Calculated properties

Q: What does HSE06 on r²SCAN geometries give for an H atom (of a hydroxyl; nearest O at 0.970 and 2.75 Å; its O has In at 2.18 Å (which has 5 O), In at 2.23 Å (6 O), In at 2.52 Å (6 O)) at interstitial H (charge +1; as a hydroxyl; nearest metals In at 2.6 Å, In at 2.6 Å, In at 2.8 Å, Ga at 3.3 Å and In at 3.3 Å) in amorphous InGaZnO4 (remark: such values missed their lab check, which had only other elements; a learned potential made the glass)?
A: The quadrupole coupling C_Q of ²H is 0.293 MHz and the field-gradient asymmetry η is 0.06.

Task: estimate the rev-vdW-DF2//r²SCAN+rVV10 result for MoF6 adsorbed on a full inhibitor layer of butylphosphonic acid (bound by BuPO3H2 + OH* → PC4H10O3* + H2O; 3.4 per nm²), less one molecule per cell, on a-SiO2 with an OH site density of 4.1 sites/nm² (surface cell area 1.45 nm²) (remark: not checked against measurements; includes a rearrangement of the surface; one patch of a glass that a learned potential made; the slab has a lower form).
Answer: molecular adsorption energy (negative if bound) -0.77 eV

Q: What does rev-vdW-DF2//r²SCAN+rVV10 give for the reaction [C2H3O2]* + Ru(EtCp)(dmpd) → dmpd* + [C2H3O2]Ru(EtCp) (Ru(EtCp)(dmpd) = (2,4-dimethylpentadienyl)(ethylcyclopentadienyl)ruthenium) at a full inhibitor layer of acetic acid (bound by AcOH + NH2* → C2H3O2* + NH3; 4.3 per nm²) on NH2/NH-terminated amorphous Si3N4 (4.3 NH2/nm², 4.3 NH/nm²) (surface cell area 1.16 nm²) (remark: not checked against measurements; from a constrained structure, not a true saddle; its edge-sharing tetrahedra may be unusually reactive; one patch of a glass that a learned potential made; the slab has a lower form)?
A: The transition-state energy (relative to the separated reactants) is 4.86 eV and the activation barrier (from the adsorbed state) is 5.70 eV.

Task: estimate the RPBE result for the H2O + bare TiN(111) (Ti-terminated) system (molecular adsorption, coverage 1.08 nm⁻²) (remark: the slab's magnetism is unchecked; at best metastable, as a reacted form is lower in r2SCAN+rVV10).
Answer: shortest bond from adsorbate O to surface Ti 2.28 Å

Task: estimate the harmonic transition-state theory on r²SCAN+rVV10//rev-vdW-DF2 result for the reaction P2* → 2 P* on Si-terminated Mo3Si(110) (remark: the same calculation in rev-vdW-DF2 missed its lab check on barriers; a bond is so stretched that an adsorbate may be little more than its pieces).
Answer: log10 of the forward rate constant in s⁻¹ (200 °C) 9.9, log10 of the forward rate constant in s⁻¹ (300 °C) 10.4 and log10 of the forward rate constant in s⁻¹ (400 °C) 10.7

Task: estimate the optB88-vdW//r²SCAN+rVV10 result for the reaction HfCp(NMe2)3 → C11H22HfN3* + H* (by C-H scission; HfCp(NMe2)3 = (cyclopentadienyl)tris(dimethylamido)hafnium) at a full inhibitor layer of trimethoxy(phenyl)silane (bound by SiPh(OMe)3 → SiC9H13O3* + ½ H2; 1.3 per nm²) on clean tungsten (110) surface (surface cell area 1.48 nm²) (remark: not checked against measurements).
Answer: transition-state energy (relative to the separated reactants) -0.37 eV, activation barrier (from the adsorbed state) 1.04 eV and shift of the transition-state energy by the inhibitor (inhibited less uninhibited surface, each at its best site) 2.15 eV

Task: estimate the PBEsol ΔSCF on r²SCAN geometries result for the B_C-Vac_Si associate in 4H-silicon carbide (4H polytype, charge -3, on the Si site with 4 C at 1.88 to 1.89 Å and the C site with 4 Si at 1.88 to 1.90 Å, atom: B with 3 Si at 1.93 to 1.95 Å, part of the defect) (remark: such values missed their lab check, which had only other elements; less sure, as charge may have moved towards the hole).
Answer: core-level B 1s binding-energy shift (relative to B on Si's site at charge -1) -2.86 eV

Q: What does ωB97M-V/C-PCM//B3LYP-D4 give for the Si–N bond-breaking reaction between H2F3⁻ and a cluster mimicking silicon nitride (Si(NH2)2(OH)-NHSiH3) under aqueous conditions (explicit solvation by 3 further H2O, 1 mol dm⁻³ etchant, by an associative mechanism) (remark: this method missed its lab check; probably overstates the barrier, as another protonated group would leave first; ωB97M-V's Si-N barriers are far below those from measured etch rates)?
A: The Gibbs energy barrier at 25 °C (largest rise from the reactants or any minimum reached first) is 52.8 kJ/mol and the log10 of the Eyring rate per bond in s⁻¹ (25 °C, 1 mol/L of etchant) is 3.5.

Task: estimate the r²SCAN + SOC result for BaPtGe3 (I4mm) (r2SCAN structure).
Answer: ballistic conductance per area (across the (001) plane) 0.336 ×10¹⁵ S/m², ballistic conductance per area (across the (100) plane) 0.419 ×10¹⁵ S/m², ballistic conductance per area (across the (110) plane) 0.403 ×10¹⁵ S/m², ballistic conductance per area (across the (101) plane) 0.413 ×10¹⁵ S/m² and ballistic conductance per area (across the (111) plane) 0.401 ×10¹⁵ S/m²

Q: What does PBE0-D3(BJ)//ωB97X-D3(BJ) give for the gas-phase oxidative addition Mo(CH2CHCH2)Cp(CO) + HI → MoH(CH2CHCH2)CpI(CO) (remark: the same calculation in ωB97M-V missed its lab check on transition metals' reaction enthalpies)?
A: The reaction enthalpy at 298 K is -137.3 kJ/mol.

Task: estimate the RPBE on r²SCAN geometries result for an Zn atom dissolved interstitially in amorphous TaC (inserted into the largest voids, then relaxed, average over sites) (remark: the same calculation in r2SCAN missed its lab check; a learned potential made the glass; the glass settled further at some sites; other atoms move most in some hops; single hops understate the barrier to diffusion).
Answer: barrier of the easiest single hop 1.57 eV and solution energy at the easiest hop's saddle (against bulk Zn) 1.96 eV

Q: What does PBE0-D3(BJ)/SMD//B3LYP-D4 give for the splitting of the Si(OH)F-Si bond by H2O at a (100)-type edge atom of a water-solvated ten-atom silicon cage with dangling bonds saturated by hydrogen (model with 3 extra explicit waters, reacting directly in pure water without forming an adduct) (remark: this method missed its lab check)?
A: The Gibbs energy barrier at 25 °C (largest rise from the reactants or any minimum reached first) is 72.9 kJ/mol and the log10 of the Eyring rate per bond in s⁻¹ (25 °C, in pure water) is 0.0.

Q: What does ωB97M(2)//PBE0-D3(BJ) give for the gas-phase reaction Cu(acac)(thf) → Cu(acac) + THF (acac: acetylacetonato, thf: tetrahydrofuran) (remark: this method missed its lab check)?
A: The bond dissociation enthalpy at 298 K is 90.6 kJ/mol.

Q: What does ωB97M-V without VV10//ωB97X-D3(BJ) give for gaseous Si(GeH3)Cl3 (name: trichloro(germyl)silane)?
A: The dipole moment is 1.45 D.

Task: estimate the transition-state theory on r²SCAN+rVV10 result for tricarbonyl(trimethylenemethane)ruthenium adsorbed on a full inhibitor layer of butylphosphonic acid (bound by BuPO3H2 + OH* → PC4H10O3* + H2O; 1.4 per nm²), less one molecule per cell, on a-WO3 with 4.1 OH/nm² (W native oxide model) (1.46 nm² periodic slab, gas held at 10 Pa) (remark: not checked against measurements; one patch of a glass that a learned potential made; with estimated vibrations).
Answer: log10 of the equilibrium fractional coverage by the intact molecule, ignoring reactions (250 °C) -7.2

Q: What does r²SCAN-D4/SMD//B3LYP-D4 give for Ge–O bond cleavage in GeCl3-OGeH3 (a cluster model of GeO2) by HF2⁻ in aqueous solution (explicit solvation by 3 further H2O, 1 mol dm⁻³ etchant, by an associative mechanism) (remark: this method missed its lab check; the change with temperature is unreliable; rough, as its top isn't a saddle)?
A: The log10 of the Eyring rate per bond in s⁻¹ (80 °C, 1 mol/L of etchant) is 5.4.

Q: What does B2GP-PLYP-D3(BJ)//ωB97X-D3(BJ) give for the loss of Cl⁻ from FeOCl2 on gas-phase electron attachment to leave neutral FeOCl (remark: not checked against measurements; the double hybrid and the other functionals disagree; spin-contaminated; a ground state's spin is unsure)?
A: The thermochemical threshold energy at 0 K is -2.22 eV.

Q: What does rev-vdW-DF2 give for N2 adsorbed on Ir(111)?
A: The shortest bond from adsorbate N to surface Ir is 1.93 Å and the N-N bond length within the adsorbate is 1.12 Å.

Task: estimate the LAK + Boltzmann transport with a constant mean free path result for antiperovskite AuCa3N (geometry optimized at the r²SCAN level) (remark: not checked against measurements).
Answer: transverse orbital magnetoresistance Δρ/ρ (averaged over three axes, with field times mean free path at 100 T nm) 0.92 %, transverse orbital magnetoresistance Δρ/ρ (averaged over three axes, with field times mean free path at 1000 T nm) 33 %, longitudinal orbital magnetoresistance Δρ/ρ (averaged over three axes, with field times mean free path at 100 T nm) 0.27 % and longitudinal orbital magnetoresistance Δρ/ρ (averaged over three axes, with field times mean free path at 1000 T nm) 5.8 %

Task: estimate the LDA result for the polar o-phase of Hf0.5Zr0.5O2 (Pca2₁) ((111)-oriented film at 0% epitaxial strain, biaxial, one Hf16Zr16O64 special quasirandom structure, uniform switching in which polar layers become spacers and vice versa) (remark: not checked against measurements).
Answer: spontaneous polarization (half the charge switched along c) 56.6 μC/cm²

Task: estimate the ωB97M-V//ωB97X-D3(BJ) result for the loss of F⁻ from MnF3 on gas-phase electron attachment to leave neutral MnF2 (remark: not checked against measurements).
Answer: thermochemical threshold energy at 0 K -0.19 eV

Task: estimate the B2GP-PLYP-D3(BJ)//ωB97X-D3(BJ) result for the reaction CoBr(CO)2(g) + e⁻ → CoBr(CO)⁺(g) + CO(g) + 2e⁻ (remark: not checked against measurements).
Answer: thermochemical threshold energy at 0 K 10.14 eV

Q: What does r2SCAN give for an O atom (bonded to 4 Zn; 3.84 Å from the defect) at interstitial H (charge +1; as a hydroxyl; nearest metals Zn at 2.5 Å, Zn at 2.6 Å, Zn at 2.6 Å, Zn at 2.7 Å and Zn at 2.7 Å) in amorphous In-Zn oxide (In:Zn = 1:1) (remark: such values missed their lab check; a learned potential made the glass; the structure isn't a minimum in HSE06; includes a lasting rearrangement of the glass)?
A: The quadrupole coupling C_Q of ¹⁷O is 0.93 MHz and the field-gradient asymmetry η is 0.51.

Task: estimate the LAK on r²SCAN geometries result for an H atom (of a hydroxyl; nearest O at 0.981 and 2.04 Å; its O has In at 2.15 Å (which has 5 O), In at 2.25 Å (5 O), In at 2.35 Å (4 O)) at interstitial H (charge -1; as a hydroxyl; nearest metals In at 2.5 Å, In at 2.7 Å, Zn at 2.7 Å, In at 2.8 Å and Ga at 3.0 Å) in a-In–Ga–Zn–O with cation ratio In:Ga:Zn = 2:1:1 (remark: such values missed their lab check, which had only other elements; a learned potential made the glass; metals trap two of the electrons, and in HSE06 such forms are almost never as stable as charge +1; includes a lasting rearrangement of the glass).
Answer: quadrupole coupling C_Q of ²H 0.248 MHz and field-gradient asymmetry η 0.05

Q: What does HSE06 on r²SCAN+rVV10 geometries give for Cr-doped m-ZrO2 (P21/c), 12.5 cat% Cr, with 3.12% compensating O vacancies (unstressed, disorder represented by a single Zr28Cr4O62 quasirandom cell) (remark: not checked against measurements)?
A: The energy relative to the polar Pca21 phase is -63.1 meV per formula unit.

Task: estimate the r²SCAN+rVV10 result for TiBr4 adsorbed on bare Si(100), with buckled dimers (p(2×2)) (coverage 0.85 per nm², reacted: split into TiBr3 (on Si) and Br (on Si), 1 Br-Ti bond opened) (remark: this method missed its lab check; other products may be lower).
Answer: reactive adsorption energy from the gas (negative if exothermic) -2.42 eV

Task: estimate the ωB97X-D3(BJ) result for gaseous RuEt(CO)2 (name: dicarbonyl(ethyl)ruthenium).
Answer: shortest Ru-C distance (center to ligand) 1.865 Å, longest Ru-C distance (center to ligand) 2.088 Å, smallest C-Ru-C angle 94 degrees and largest C-Ru-C angle 165 degrees

Q: What does scalar-relativistic r²SCAN give for a pair of neutral Y and I atoms in vacuum (zero of energy at infinitely separated atoms, lowest electronic state obtained) (remark: not checked against measurements)?
A: The interaction energy (1.4 Å apart) is 60.51 eV, the interaction energy (1.5 Å apart) is 42.48 eV, the interaction energy (1.6 Å apart) is 29.18 eV, the interaction energy (1.8 Å apart) is 12.33 eV, the interaction energy (2 Å apart) is 3.589 eV and the interaction energy (2.2 Å apart) is -0.776 eV.

Q: What does harmonic transition-state theory on optB88-vdW//rev-vdW-DF2 give for SiClI2* → SiI2* + Cl* on the Si-terminated (10-11) surface of hexagonal MoSi2 (remark: the same calculation in rev-vdW-DF2 missed its lab check on barriers; the surface itself rearranges)?
A: The log10 of the forward rate constant in s⁻¹ (200 °C) is 7.5, the log10 of the forward rate constant in s⁻¹ (300 °C) is 8.5, the log10 of the forward rate constant in s⁻¹ (400 °C) is 9.1 and the log10 of the backward rate constant in s⁻¹ (300 °C, per site at unit coverages) is 2.5.

Q: What does ωB97M-V//ωB97X-D3(BJ) give for the ReF3 + F channel of gas-phase ReF4 dissociation (remark: not checked against measurements)?
A: The bond dissociation energy at 0 K is 4.56 eV.

Task: estimate the rev-vdW-DF2 result for the reaction H2O* + Cl* → HCl* + OH* on Mo(110) (remark: the saddle is mainly another motion than the bond's breaking).
Answer: O-H distance in the transition state (breaking bond) 2.77 Å, H-Cl distance in the transition state (forming bond) 1.32 Å, magnitude of the transition state's imaginary frequency (rigid slab) 45 cm-1, net Bader charge on the adsorbate in the transition state -0.67 e and zero-point correction to the forward barrier -0.10 eV

Q: What does HSE06 give for the Br_Ge defect in diamond-cubic germanium (Fd-3m, No. 227) (q = +1) (remark: rough, as its electronic state depends on the k-points; rough, as an atom is too loosely held to be harmonic)?
A: The stretching force constant between Br and Ge (the 4 nearest Ge) is 0.7 eV/Å².